rev-vdW-DF2 predicts that the Ba2GaPt (11-20) surface [No. 160] (4.5 Å film) (remark: doubtful: it includes the strain energy of another functional's geometry) has a surface energy of 0.49 J m-2.
DFT-r2SCAN predicts that Co3Ir3MoNb [No. 38] has a mean separation ⟨d⟩ between niobium and its 12 closest neighbors of 2.691 Å.
BEEF-vdW gives the AgNi2Sn4 (10-11) surface [No. 166] (10.9 Å film) a WF of 4.46 eV.
DFT-PBEsol gives As2BiLa4Te [No. 10] a D(E) averaged from about 0.4 eV below to about 0.4 eV above EF of 0.342 states/eV per atom.